Calculated properties

hexagonal strontia (SrO) in P6_3/mmc, #194, started as P63/mmc; r2SCAN+D3(BJ) (remark: doubtful: it includes the strain energy of another functional's geometry); relative energy (rocksalt phase = 0): 108.7 meV per atom
rhombohedral tin monotelluride (SnTe) in R3m, #160; RPA@r2SCAN (remark: doubtful: it includes the strain energy of another functional's geometry); relative energy (rocksalt phase = 0): -0.95 meV per atom
rhombohedral rubidium chloride (RbCl) in R3m, #160; BLYP; relative energy (rocksalt phase = 0): 30.87 meV per atom
hexagonal barium monoxide (BaO) in P6_3/mmc, #194, started as wurtzite; RPA@r2SCAN; relative energy (rocksalt phase = 0): 58.18 meV per atom
rhombohedral magnesia (MgO) in R-3m, #166; DFT (PBEsol); relative energy (rocksalt phase = 0): 59.87 meV per atom
rhombohedral titanium mononitride (TiN) in R3m, #160; MACE-MPA-0 (machine-learned potential); relative energy (rocksalt phase = 0): 140.9 meV per atom